First-principles data

At the r2SCAN+rVV10 level, CdGeTe$_4$Tl$_2$ (space group I$\bar{4}$2m) shows a bulk elastic modulus of 27 GPa.
According to r²SCAN, Bi$_4$Ca$_3$ (space group Cmcm) has a bulk elastic modulus of 38 GPa.
At the PBEsol level, B$_2$CrMn (space group Amm2) shows a bulk elastic modulus of 295 GPa.
According to r²SCAN, AlMgY (space group P$\bar{6}$2m) has a bulk elastic modulus of 60 GPa.